Relaxed structures from a DFT study of Rh(cyclo[CCHCHCHCH]) adsorbed on Al/Rh-terminated RhAl(110) precovered with 2.0 Al(CH3) per nm²

They can include metastable forms and reference structures, such as a clean host or a free molecule. Learned potentials proposed many of the starting structures, and made any amorphous part.

A slab (Al34C7H10Rh33), relaxed in rev-vdW-DF2 with the first 32 atoms held:
84
Lattice="10.3569 0 0 -3.4523 9.7646 0 0 0 25" pbc="T T F"
Rh 0.863 1.221 6
Al 3.452 1.221 6
Rh 6.042 1.221 6
Al 8.631 1.221 6
Al 0 3.662 6
Rh 2.589 3.662 6
Al 5.178 3.662 6
Rh 7.768 3.662 6
Rh -0.863 6.103 6
Al 1.726 6.103 6
Rh 4.315 6.103 6
Al 6.905 6.103 6
Al -1.726 8.544 6
Rh 0.863 8.544 6
Al 3.452 8.544 6
Rh 6.042 8.544 6
Al 0 0 8.114
Rh 2.589 0 8.114
Al 5.178 0 8.114
Rh 7.768 0 8.114
Rh -0.863 2.441 8.114
Al 1.726 2.441 8.114
Rh 4.315 2.441 8.114
Al 6.905 2.441 8.114
Al -1.726 4.882 8.114
Rh 0.863 4.882 8.114
Al 3.452 4.882 8.114
Rh 6.042 4.882 8.114
Rh -2.589 7.324 8.114
Al 0 7.324 8.114
Rh 2.589 7.324 8.114
Al 5.179 7.324 8.114
Rh 0.843 1.231 10.222
Al 3.435 1.203 10.233
Rh 6.04 1.224 10.191
Al 0.009 3.66 10.234
Rh 2.588 3.651 10.177
Al 5.163 3.659 10.239
Rh 7.765 3.662 10.178
Rh -0.878 6.122 10.183
Al 1.734 6.115 10.237
Rh 4.324 6.101 10.199
Al 3.45 8.546 10.246
Rh 6.074 8.528 10.22
Rh 0.86 8.556 10.183
Al 8.633 1.213 10.268
Al 6.901 6.118 10.273
Al -1.732 8.546 10.293
Rh 0.877 4.898 12.214
Rh 2.607 0.02 12.274
Rh 7.795 0.007 12.307
Rh -0.855 2.42 12.336
Rh 4.274 2.45 12.274
Al -1.69 4.887 12.259
Rh 5.948 4.868 12.276
Rh 2.584 7.363 12.259
Al 6.868 2.408 12.35
Al 3.407 4.909 12.414
Rh 7.717 7.252 12.444
Al 0.014 7.373 12.354
Al -3.422 9.728 12.45
Al 5.214 0.052 12.53
Al 1.722 2.457 12.489
Al 5.141 7.349 12.451
Rh 7.722 3.875 14.266
C 8.05 6.215 14.322
Al 8.387 1.422 14.42
Al 5.252 3.308 14.368
H -0.112 5.683 14.543
C -1.141 5.571 14.898
H 5.941 6.124 15.143
C 6.968 5.768 15.201
H 3.274 3.15 15.999
C -1.49 4.766 16.035
H 5.954 9.391 15.968
C 8.796 0.53 16.128
C 4.329 3.447 16.107
C 7.471 4.918 16.25
H 4.351 4.475 16.505
H 7.864 0.219 16.627
H -0.789 4.226 16.667
H 9.339 1.198 16.816
H 4.791 2.787 16.86
H 6.896 4.52 17.082

A slab (Al34C7H10Rh33), relaxed in rev-vdW-DF2 with the first 32 atoms held:
84
Lattice="10.3569 0 0 -3.4523 9.7646 0 0 0 25" pbc="T T F"
Rh 0.863 1.221 6
Al 3.452 1.221 6
Rh 6.042 1.221 6
Al 8.631 1.221 6
Al 0 3.662 6
Rh 2.589 3.662 6
Al 5.178 3.662 6
Rh 7.768 3.662 6
Rh -0.863 6.103 6
Al 1.726 6.103 6
Rh 4.315 6.103 6
Al 6.905 6.103 6
Al -1.726 8.544 6
Rh 0.863 8.544 6
Al 3.452 8.544 6
Rh 6.042 8.544 6
Al 0 0 8.114
Rh 2.589 0 8.114
Al 5.178 0 8.114
Rh 7.768 0 8.114
Rh -0.863 2.441 8.114
Al 1.726 2.441 8.114
Rh 4.315 2.441 8.114
Al 6.905 2.441 8.114
Al -1.726 4.882 8.114
Rh 0.863 4.882 8.114
Al 3.452 4.882 8.114
Rh 6.042 4.882 8.114
Rh -2.589 7.324 8.114
Al 0 7.324 8.114
Rh 2.589 7.324 8.114
Al 5.179 7.324 8.114
Rh 0.864 1.217 10.211
Al 3.441 1.23 10.229
Rh 6.072 1.213 10.195
Rh 2.586 3.658 10.176
Al 5.179 3.684 10.23
Rh 7.789 3.656 10.185
Rh -0.854 6.104 10.21
Rh 4.312 6.112 10.18
Al 6.912 6.099 10.241
Rh 0.861 8.542 10.18
Rh 6.011 8.564 10.227
Al 8.63 1.211 10.288
Al 0.001 3.654 10.253
Al 1.725 6.086 10.253
Al -1.719 8.533 10.272
Al 3.451 8.528 10.255
Al 5.167 0.091 12.247
Rh 4.301 2.483 12.22
Rh 6.054 4.911 12.247
Rh 2.623 7.268 12.249
Rh 2.578 0.005 12.311
Al 6.884 2.526 12.329
Rh 0.866 4.791 12.26
Rh -2.563 7.32 12.315
Rh 9.445 2.386 12.359
Al 3.464 4.882 12.409
Al 5.228 7.293 12.431
Al -3.422 9.739 12.378
Al 1.704 2.396 12.49
Al 8.629 4.867 12.517
Al 0.037 7.186 12.469
Rh 4.287 9.692 12.488
Rh 1.071 8.65 14.174
Al 8.642 1.225 14.385
Al -1.408 8.431 14.405
C 3.257 9.582 14.46
H 5.504 1.709 14.799
H 3.734 7.438 15.023
C 5.703 0.669 15.07
C 3.104 8.312 15.169
H 6.949 8.267 16.047
C 1.559 9.736 16.115
C -2.322 8.416 16.152
C 2.103 8.42 16.186
C 8.923 1.421 16.313
H -0.4 1.73 16.527
H 8.252 2.208 16.696
H -2.155 9.354 16.705
H 4.269 0.404 16.78
H -1.93 7.59 16.767
H 8.705 0.493 16.862
H 1.839 7.646 16.903

A slab (Al34C7H10Rh33), relaxed in rev-vdW-DF2 with the first 32 atoms held:
84
Lattice="10.3569 0 0 -3.4523 9.7646 0 0 0 25" pbc="T T F"
Rh 0.863 1.221 6
Al 3.452 1.221 6
Rh 6.042 1.221 6
Al 8.631 1.221 6
Al 0 3.662 6
Rh 2.589 3.662 6
Al 5.178 3.662 6
Rh 7.768 3.662 6
Rh -0.863 6.103 6
Al 1.726 6.103 6
Rh 4.315 6.103 6
Al 6.905 6.103 6
Al -1.726 8.544 6
Rh 0.863 8.544 6
Al 3.452 8.544 6
Rh 6.042 8.544 6
Al 0 0 8.114
Rh 2.589 0 8.114
Al 5.178 0 8.114
Rh 7.768 0 8.114
Rh -0.863 2.441 8.114
Al 1.726 2.441 8.114
Rh 4.315 2.441 8.114
Al 6.905 2.441 8.114
Al -1.726 4.882 8.114
Rh 0.863 4.882 8.114
Al 3.452 4.882 8.114
Rh 6.042 4.882 8.114
Rh -2.589 7.324 8.114
Al 0 7.324 8.114
Rh 2.589 7.324 8.114
Al 5.179 7.324 8.114
Rh 0.858 1.212 10.211
Al 3.443 1.214 10.246
Rh 6.034 1.237 10.211
Al 0.008 3.663 10.229
Rh 2.599 3.652 10.178
Al 5.177 3.668 10.245
Rh 7.768 3.66 10.188
Rh -0.879 6.129 10.182
Al 1.736 6.114 10.228
Rh 4.322 6.101 10.186
Al 3.452 8.543 10.242
Rh 6.07 8.531 10.214
Rh 0.845 8.557 10.191
Al 8.625 1.22 10.268
Al 6.895 6.106 10.28
Al -1.744 8.529 10.288
Rh 0.895 4.915 12.211
Rh 2.596 7.327 12.249
Rh 2.611 0.022 12.33
Rh 7.8 0.013 12.305
Rh -0.854 2.418 12.309
Rh 4.228 2.408 12.303
Al -1.631 4.913 12.266
Rh 5.965 4.874 12.258
Al 1.653 2.475 12.386
Al 3.437 4.883 12.431
Al 0.01 7.364 12.399
Al 5.132 7.355 12.423
Al -3.416 9.733 12.449
Al 1.786 9.727 12.407
Al 6.759 2.389 12.496
Rh 7.686 7.246 12.463
Rh 7.798 3.853 14.175
Al 3.437 1.222 14.299
C 7.842 6.189 14.332
Al 8.481 1.452 14.42
H -0.323 5.841 14.789
H 5.658 5.863 14.882
C -1.368 5.639 15.032
C 6.702 5.613 15.054
H 6.071 9.389 15.92
C 8.93 0.534 16.106
C 7.151 4.776 16.129
C 8.577 4.773 16.099
C 3.463 1.259 16.256
H 8.014 0.23 16.638
H 4.386 0.788 16.635
H 3.438 2.294 16.631
H 2.606 0.714 16.683
H 9.506 1.191 16.779
H -1.118 4.277 16.805
H 6.516 4.278 16.858

A slab (Al34C2H6Rh32), relaxed in rev-vdW-DF2 with the first 32 atoms held:
74
Lattice="10.3569 0 0 -3.4523 9.7646 0 0 0 25" pbc="T T F"
Rh 0.863 1.221 6
Al 3.452 1.221 6
Rh 6.042 1.221 6
Al 8.631 1.221 6
Al 0 3.662 6
Rh 2.589 3.662 6
Al 5.178 3.662 6
Rh 7.768 3.662 6
Rh -0.863 6.103 6
Al 1.726 6.103 6
Rh 4.315 6.103 6
Al 6.905 6.103 6
Al -1.726 8.544 6
Rh 0.863 8.544 6
Al 3.452 8.544 6
Rh 6.042 8.544 6
Al 0 0 8.114
Rh 2.589 0 8.114
Al 5.178 0 8.114
Rh 7.768 0 8.114
Rh -0.863 2.441 8.114
Al 1.726 2.441 8.114
Rh 4.315 2.441 8.114
Al 6.905 2.441 8.114
Al -1.726 4.882 8.114
Rh 0.863 4.882 8.114
Al 3.452 4.882 8.114
Rh 6.042 4.882 8.114
Rh -2.589 7.324 8.114
Al 0 7.324 8.114
Rh 2.589 7.324 8.114
Al 5.179 7.324 8.114
Rh 0.858 1.229 10.194
Al 3.446 1.211 10.246
Rh 6.037 1.214 10.196
Al 0.007 3.672 10.246
Rh 2.594 3.653 10.194
Rh 7.773 3.669 10.196
Rh -0.864 6.101 10.183
Rh 4.325 6.101 10.194
Al 6.912 6.113 10.246
Rh 0.864 8.546 10.183
Al 3.445 8.535 10.246
Rh 6.032 8.546 10.194
Al 8.635 1.218 10.258
Al 5.175 3.665 10.258
Al 1.72 6.108 10.253
Al -1.72 8.54 10.253
Rh 2.62 0.01 12.258
Rh 7.792 0.006 12.324
Al 6.904 2.442 12.311
Rh 9.497 2.417 12.323
Rh 4.312 2.466 12.324
Rh 0.832 4.873 12.258
Rh 6.017 4.877 12.323
Rh 7.769 7.292 12.258
Rh 2.588 7.356 12.258
Al 3.392 4.925 12.365
Al 0 7.324 12.423
Al -3.392 9.722 12.364
Al 5.199 0.03 12.516
Al 1.726 2.441 12.515
Al 8.609 4.853 12.516
Al 5.178 7.324 12.515
Al 8.645 1.212 14.28
Al 5.163 3.673 14.281
C 8.651 1.211 16.236
C 5.19 3.656 16.236
H 9.49 0.601 16.608
H 7.721 0.781 16.64
H 8.772 2.228 16.639
H 6 3.005 16.602
H 4.242 3.272 16.644
H 5.362 4.665 16.641
